Computed values

compound & space group & system & method & remark & VBM depth below vacuum [eV] & experiment \\
\hline
tetragonal AlFeN$_{2}$(114) slab & P-4m2 & - & DFT-r2SCAN & - & 4.47 & - \\
orthorhombic selenium(IV) oxide(110) slab & P2$_{1}$2$_{1}$2$_{1}$ & - & r²SCAN+rVV10 & - & 7.39 & - \\
trigonal Ca$_{3}$Cu$_{2}$Sb$_{4}$Zn$_{2}$(0001) slab & P-3m1 & - & DFT-r2SCAN & - & 4.06 & - \\
orthorhombic B$_{2}$Li$_{2}$Na$_{2}$O$_{5}$(110) slab & Cmcm & - & DFT-r2SCAN & - & 4.18 & - \\
triclinic MgO$_{15}$Zr$_{7}$(11-3) slab & P-1 & - & DFT-r2SCAN & - & 6.80 & - \\
monazite-type yttrium orthophosphate(011) slab & - & - & DFT-r2SCAN & - & 7.44 & - \\
tetragonal Cd$_{2}$OSe(102) slab & I-42d & - & DFT-r2SCAN & - & 5.81 & - \\
monoclinic CsGaORb$_{2}$S$_{2}$(11-1) slab & P2$_{1}$/c & - & DFT-r2SCAN & - & 3.61 & - \\
LaAlTeO6 & P312 & (2-1-12) surface & DFT-r2SCAN & - & 6.80 & - \\
monoclinic Cs$_{2}$MnN$_{4}$W(010) slab & Cm & - & DFT-r2SCAN & - & 2.16 & - \\
monoclinic La$_{2}$O$_{6}$Sr$_{3}$(10-1) slab & C2/m & - & DFT-r2SCAN & - & 3.93 & - \\
cubic FPoTb(110) slab & P2$_{1}$3 & - & DFT-r2SCAN & 4f levels left out & 5.49 & - \\
YSF & P-6m2 & (11-22) surface & DFT-r2SCAN & - & 5.73 & - \\
trigonal Cd$_{4}$STe$_{3}$(11-20) slab & P3m1 & - & DFT-r2SCAN & - & 5.63 & - \\
monoclinic BeNO$_{2}$P(10-1) slab & P2$_{1}$ & - & DFT-r2SCAN & - & 7.06 & - \\
LiVO3 & P21/c & (110) surface & DFT-r2SCAN & - & 7.83 & - \\
monoclinic Al$_{4}$MgTe$_{7}$(101) slab & C2 & - & DFT-r2SCAN & - & 5.85 & - \\
monoclinic Ca$_{3}$HfLaO$_{9}$Ta(101) slab & P2$_{1}$/c & - & DFT-r2SCAN & - & 5.41 & - \\
Pd3P4S2 & P21/c & (100) surface & r²SCAN+rVV10 & - & 5.83 & - \\
trigonal C$_{3}$Ca$_{3}$N$_{6}$O$_{4}$Si$_{2}$(10-10) slab & P-31m & - & DFT-r2SCAN & - & 5.14 & - \\
orthorhombic BeP$_{2}$Si(120) slab & Pna2$_{1}$ & - & DFT-r2SCAN & - & 5.53 & - \\
chalcopyrite AgTe$_{2}$Tl(100) slab & - & - & r²SCAN+rVV10 & - & 4.90 & - \\
Zn7(CN2)6(OH)F & Cm & (010) surface & r²SCAN+rVV10 & - & 5.89 & - \\
trigonal Ag$_{2}$Li$_{4}$Te$_{3}$(0001) slab & P-3m1 & - & r²SCAN+D4 & - & 4.58 & - \\
tetragonal AgAsIn$_{2}$Te$_{2}$(001) slab & I-4m2 & - & r²SCAN+rVV10 & - & 5.00 & - \\
GaN & R3m & (11-20) surface & DFT-r2SCAN & - & 6.00 & GaN (P63mc): ionisation energy 7.5 eV (p-type; sum of electron affinity and band gap) \\
trigonal PoTe(0001) slab & P-3m1 & - & r²SCAN+rVV10 & - & 5.42 & - \\
rhombohedral Cu$_{6}$KNaS$_{4}$(0001) slab & R-3m & - & r²SCAN+rVV10 & - & 3.18 & - \\
KLaCd2Te2S2 & P-3m1 & (01-13) surface & r²SCAN+rVV10 & - & 4.16 & - \\
Mg2GeTa2O9 & R3c & (11-20) surface & DFT-r2SCAN & - & 7.52 & - \\
LiAl2Ti2NbO10 & Amm2 & (100) surface & DFT-r2SCAN & - & 6.91 & - \\
HfGeO4 & I41/amd & (100) surface & DFT-r2SCAN & - & 7.55 & - \\